{"compound": "gas-phase reaction BCl2(NCO)⁻ → BCl(NCO)⁻ + Cl", "method": "ωB97M-V//ωB97X-D3(BJ)", "remark": "not checked against measurements", "dissociation energy at 0 K [eV]": 4.26}
{"compound": "gas-phase dissociative electron attachment e⁻ + LaH(vinyl)2 → La(vinyl)2⁻ + H", "method": "ωB97M-V//ωB97X-D3(BJ)", "remark": "not checked against measurements", "thermodynamic threshold (T = 0 K) [eV]": 2.46}
{"compound": "Mo adatom on free-standing monolayer h-BN", "method": "rev-vdW-DF2", "remark": "such values missed their lab check", "donor level (+/0) above Ev [eV]": 0.86, "vacuum-aligned ε(+1/0) [eV]": -5.12}
{"compound": "clean copper (111) surface", "system": "reaction [CH3S]* + Hf(NMe2)4 → NMe2* + [CH3S]Hf(NMe2)3 (Hf(NMe2)4 = tetrakis(dimethylamido)hafnium) at a full inhibitor layer of methanethiol (bound by MeSH → CH3S* + ½ H2; 6.1 per nm²), 1.48 nm² slab cell, gas phase at 10 Pa", "method": "transition-state theory on optB88-vdW//r2SCAN+rVV10", "remark": "not checked against measurements; a lower path may exist; an unconfirmed saddle; with estimated vibrations", "log10 of the rate constant from the adsorbed state in s⁻¹ at 250 °C": -13.4}
{"compound": "a-InGaZnO (In:Ga:Zn = 5:1:3)", "system": "O atom (bonded to 3 In and 1 Zn; 2.80 Å from the defect) at interstitial H (charge -1; as a hydroxyl; nearest metals In at 2.5 Å, In at 2.6 Å, In at 2.6 Å, In at 2.7 Å and Zn at 3.4 Å)", "method": "LAK on r2SCAN geometries", "remark": "such values missed their lab check; a learned potential made the glass; it may ionize in a larger cell; metals trap two of the electrons, and in HSE06 such forms are almost never as stable as charge +1; includes a lasting rearrangement of the glass", "nuclear quadrupole coupling constant C_Q of ¹⁷O [MHz]": -2.21}
{"compound": "CCCC* + C2* formation from open-chain C6* on the Mo(321) slab", "system": "chain-C6: a chain of bare carbon atoms", "method": "optB88-vdW//rev-vdW-DF2", "remark": "the same calculation in rev-vdW-DF2 missed its lab check; further bonds break past the saddle", "activation barrier relative to the adsorbed reactant [eV]": 0.49}
{"compound": "monoclinic Ga2O3", "system": "oxygen–silicon defect pair (O(i)–Si(Ga)), q = -1, 4-fold coordinated Ga site, host Ga–O bond lengths 1.84–1.87 Å", "method": "r2SCAN", "remark": "such values missed their lab check", "initial-state O 1s BE shift vs. pristine bulk (one atom at 3.0 Å from the defect center, lower-valued of 2 distinct environments there) [eV]": -0.60, "initial-state O 1s core-level binding energy shift relative to the pristine crystal for an atom 3.0 Å from the defect center (higher value of 2 inequivalent site types at that distance) [eV]": -0.41, "O 1s binding energy shift relative to defect-free bulk in the initial-state approximation (single atom 3.5 Å from the defect centre) [eV]": -0.06, "O 1s binding energy shift relative to defect-free bulk in the initial-state approximation (single atom 4.1 Å from the defect centre) [eV]": -0.65, "O 1s binding energy shift relative to defect-free bulk in the initial-state approximation (single atom 4.7 Å from the defect centre) [eV]": -0.86}
{"compound": "gaseous Ir(EtCp)(CO)2", "system": "name: dicarbonyl(ethylcyclopentadienyl)iridium", "method": "binary-encounter-Bethe (BEB) theory on Hartree-Fock orbitals with an ωB97M-V threshold", "remark": "not checked against measurements; Hartree-Fock's electronic state may differ from DFT's", "Maxwellian EII rate coefficient at kT_e = 2 eV [m³/s]": 9.2e-16, "Maxwellian EII rate coefficient at kT_e = 3 eV [m³/s]": 5.8e-15, "Maxwellian EII rate coefficient at kT_e = 5 eV [m³/s]": 3.3e-14, "Maxwellian EII rate coefficient at kT_e = 10 eV [m³/s]": 1.7e-13}
{"compound": "bimolecular abstraction CuCl + CH3 → Cu + CH3Cl in the gas phase", "method": "transition-state theory with Eckart tunneling on ωB97M-V//ωB97X-D3(BJ)", "remark": "not checked against measurements; the pair may be trapped as a complex", "log₁₀ reaction probability per collision (100 °C, high-pressure limit)": -11.8, "log₁₀ reaction probability per collision (200 °C, high-pressure limit)": -10.1, "log₁₀ reaction probability per collision (300 °C, high-pressure limit)": -9.0, "log₁₀ reaction probability per collision (400 °C, high-pressure limit)": -8.2}
{"compound": "Au", "space_group": "Fm-3m", "system": "free-standing 0.77 nm diameter [111] nanowire, 19 atoms per repeat, 300 K, current along the wire, by projection on atomic spheres", "method": "r2SCAN", "remark": "partly reconstructed from the ideal cut", "fraction of the ballistic conductance carried by undercoordinated atoms [%]": 90.0}
{"compound": "a free-standing (010) film of 6 cation layers cut from monoclinic (P21/c) Hf0.5Zr0.5O2", "system": "Hf and Zr in alternate planes, with 1 × (O replaced by NH) on each face per 27 Å² cell", "method": "r2SCAN+rVV10", "remark": "the same calculation in HSE06 missed its lab check; sensitive to the arrangement of H; the k-mesh can miss a band edge", "ionization energy from the bulk VBM averaged over both surfaces [eV]": 7.04}
{"compound": "the reaction Ta(N(CH3)2)2(NH2)* → Ta(HN(CH3)2)(N(CH3)2)(NH)* on N-terminated ε-TaN(10-11)", "method": "harmonic transition-state theory on r2SCAN+rVV10//rev-vdW-DF2", "remark": "the same calculation in rev-vdW-DF2 missed its lab check on barriers", "base-10 logarithm of the forward reaction rate constant in s⁻¹ at 200 °C": 1.7, "base-10 logarithm of the forward reaction rate constant in s⁻¹ at 300 °C": 3.7, "base-10 logarithm of the forward reaction rate constant in s⁻¹ at 400 °C": 5.0, "log10 kr (s⁻¹) for the reverse reaction at 300 °C": 2.4}
{"compound": "W", "space_group": "Im-3m, No. 229", "system": "pulled along [100] under a steady isostatic pressure of 4 GPa, otherwise free to deform, stress and strain zeroed after pressurization", "method": "RPBE", "σ_true (tension, ε = 1%) [GPa]": 4.07, "σ_true (tension, ε = 2.5%) [GPa]": 9.61, "σ_true (tension, ε = 5%) [GPa]": 17.3, "σ_true (tension, ε = 7.5%) [GPa]": 23.3, "σ_true (tension, ε = 10%) [GPa]": 26.8, "σ_true (tension, ε = 12.5%) [GPa]": 28.0}
{"compound": "gas-phase ion-pair formation e⁻ + GaMe(OSiMe3) → Ga(OSiMe3)⁺ + CH3⁻ + e⁻", "method": "PBE0-D3(BJ)//ωB97X-D3(BJ)", "remark": "not checked against measurements", "thermodynamic threshold (T = 0 K) [eV]": 9.58}
{"compound": "otherwise H-covered Si(111)", "system": "reaction SiCl4(g) → SiCl3* + Cl* (dissociative adsorption) at two neighbouring top atoms (bare Si and bare Si), 1.15 nm² cell", "method": "transition-state theory on rev-vdW-DF2//r2SCAN+rVV10", "remark": "r2SCAN+rVV10 missed its lab check on barriers", "log10 of the number of barrier crossings per second per free site from the gas at 1 Torr, 400 °C": 2.2, "log10 of the number of barrier crossings per second per free site from the gas at 1 Torr, 600 °C": 2.2, "log10 of the number of barrier crossings per second per free site from the gas at 1 Torr, 800 °C": 2.2, "log10 of the number of barrier crossings per second per free site from the gas at 1 Torr, 1000 °C": 2.3, "log k (base 10, s⁻¹) referenced to the adsorbed state, T = 400 °C": 10.4, "log k (base 10, s⁻¹) referenced to the adsorbed state, T = 600 °C": 10.9}
{"compound": "the gas-phase dissociative electron attachment e⁻ + GaCl(NEt2) → Ga(NEt2) + Cl⁻", "method": "r2SCAN-D4//ωB97X-D3(BJ)", "remark": "not checked against measurements", "thermodynamic threshold (T = 0 K) [eV]": -0.90}